PBE+U run on NaFeO2 (C2/m), +2% biaxial strain in the (001) plane, other dimensions held finished: largest local magnetic moment (spin contribution) = 4.184 μB [expt.: unstrained NaFeO2 (β, Pna21): ordered moment 4.2 μB (for Fe, 290 K)]
DFT (PBE) run on Cr4PtNi3Zn4 (Amm2) finished: largest local magnetic moment (spin contribution) = 3.320 μB